Simulation summary

With HSE06, we obtain for Na2HfSe3 [#148] a calculated minimum vertical gap between the valence and conduction bands of 2.73 eV.